Calculated properties

## the gas-phase dissociative ionization e⁻ + MgHEt → MgEt + H⁺ + 2 e⁻
r2SCAN-D4//ωB97X-D3(BJ) results
remark: not checked against measurements
thermodynamic threshold energy at 0 K: 16.39 eV

## gas-phase EI fragmentation PbF3 + e⁻ → [PbF2]⁺ + F + 2e⁻
PBE0-D3(BJ)//ωB97X-D3(BJ) results
remark: not checked against measurements
thermodynamic threshold energy at 0 K: 12.74 eV

## NbBr(g) + e⁻ → Nb(g) + Br⁻(g)
B2GP-PLYP-D3(BJ)//ωB97X-D3(BJ) results
remark: not checked against measurements
thermodynamic threshold energy at 0 K: 0.77 eV

## the gas-phase dissociative electron attachment e⁻ + CoCp → Co⁻ + Cp
r2SCAN-D4//ωB97X-D3(BJ) results
remark: not checked against measurements
thermodynamic threshold energy at 0 K: 1.96 eV

## gas-phase dissociative ionization e⁻ + ZnEt(SH) → Zn(SH)⁺ + C2H5 + 2 e⁻
ωB97M-V//ωB97X-D3(BJ) results
remark: not checked against measurements
thermodynamic threshold energy at 0 K: 10.99 eV

## IrH2Cl + Cl⁻ channel of DEA to gaseous IrH2Cl2
B2GP-PLYP-D3(BJ)//ωB97X-D3(BJ) results
remark: not checked against measurements
thermodynamic threshold energy at 0 K: -0.11 eV

## the gas-phase dissociative ionization e⁻ + FeI(CO)2 → FeI(CO)⁺ + CO + 2 e⁻
ωB97M-V//ωB97X-D3(BJ) results
remark: not checked against measurements
thermodynamic threshold energy at 0 K: 8.77 eV

## gas-phase dissociative ionization e⁻ + SnMeCl → SnMe⁺ + Cl + 2 e⁻
B2GP-PLYP-D3(BJ)//ωB97X-D3(BJ) results
remark: not checked against measurements
thermodynamic threshold energy at 0 K: 10.70 eV

## reaction TiHCl(g) + e⁻ → TiCl⁺(g) + H⁻(g) + e⁻
CCSD(T)//ωB97X-D3(BJ) results
remark: not checked against measurements
thermodynamic threshold energy at 0 K: 9.17 eV

## gas-phase dissociative electron attachment e⁻ + Ir(Me-amd)2 → Ir(Me-amd)⁻ (rearranged) + Me-amd, Me-amd: N,N'-dimethylacetamidinato
B2GP-PLYP-D3(BJ)//ωB97X-D3(BJ) results
remark: not checked against measurements; includes a large, rough spin-orbit shift; spin-contaminated
thermodynamic threshold energy at 0 K: 4.51 eV

## BH(NH2)⁻ formation through loss of neutral NH2 in DEA to gaseous BH(NH2)2
CCSD(T)//ωB97X-D3(BJ) results
remark: not checked against measurements
thermodynamic threshold energy at 0 K: 5.55 eV

## gas-phase EI fragmentation SiI3 + e⁻ → [SiI2]⁺ + I + 2e⁻
ωB97M-V//ωB97X-D3(BJ) results
remark: not checked against measurements
thermodynamic threshold energy at 0 K: 10.14 eV